DFT results

Formula & System & Theory & Remark & Quadrupole coupling C_Q of ¹⁷O [MHz] \\
\hline
low-density a-InGaZnO$_{4}$ (ρ = 5.53 g/cm³) & O atom (bonded to 3 Ga; 2.59 Å from the defect) at an O vacancy holding two H (charge +2; as one H on metal and a hydroxyl; the missing O was bonded to 1 In, 1 Ga and 1 Zn; nearest metals Zn at 1.9 Å, In at 2.1 Å, Ga at 2.7 Å, Zn at 3.4 Å and Zn at 3.4 Å) & HSE06 on r2SCAN geometries & such values missed their lab check; a learned potential made the glass & -3.57 \\